quartz (SiO2) [P3_221], shear strain of +1.5% between the [0001] and [11-20] directions; DFT (PBEsol) (remark: doubtful: the differences between the cells may be largely numerical noise or rounding); electron band mass 0.50 m_0; vs expt.: SiO2 (amorphous): electron mass 0.5 m_e (film, tunnelling effective mass, thermally grown thin oxide, Fowler-Nordheim tunnelling)
orthorhombic Pb2MgGeS4 [Pmm2]; DFT (PBEsol); volume per atom 22.0 Å³ per atom